compound  symmetry  system  functional  result
fluorite-type cobalt disilicide  Fm-3m  uniaxial strain ∥ [111]: -3%, transverse dimensions constant  GFN1-xTB (tight binding)  strain energy per atom 10.12 meV per atom; uniaxial tensile stress (negative in compression) -8.455 GPa
Ga₃TeSeS  -  two-dimensional (2D) nanosheet, biaxial strain ε_∥ = +3%  LDA  strain energy per atom 14.61 meV per atom; average in-plane stress (tensile positive) 2.516 N/m
Al2NP  R3m  -2.4% biaxial strain in the (0001) plane  PET-OMat-S+D3(BJ) (machine-learned potential)  strain energy per atom 11.88 meV per atom; ⟨σ_∥⟩ (tension positive) -5.704 GPa
trigonal Si₃Ge₂Sn  P3m1  +0.75% [1-100] uniaxial strain  PBEsol  strain energy per atom 0.367 meV per atom; uniaxial tensile stress (negative in compression) 0.816 GPa